Calculated properties

In experiments on Ni2Ge (NiAs type, P63/mmc) at ambient pressure, a = 3.95, c = 5.04 Å. r2SCAN gives Ni2Ge (P63/mmc) (at 5 GPa) a lattice constant a of 3.953 Å, a lattice constant c of 4.985 Å, a density of 9.358 g/cm³, a mean distance to the nearest neighbour of 2.352 Å, a shortest distance from Ni to its first shell of neighbours of 2.282 Å and a longest distance from Ni to its first shell of neighbours of 2.600 Å. MACE-MPA-0 (machine-learned potential) predicts that rhombohedral Pd4Ni3 (R-3m) (+1% (0001) biaxial strain) has an energy relative to the unstrained cell of 2.515 meV/atom and a mean in-plane stress, positive in tension of 2.859 GPa. PBE+D3(BJ) gives high quartz (SiO2) (-1% (11-20) biaxial strain) (remark: doubtful) a hole mass (harmonic mean over directions) of 2.814 m_e. PBE predicts that monoclinic Co5AgCu2 (Pm) (+1.6% (100) biaxial strain) has a net magnetic moment of 1.06 μB per atom.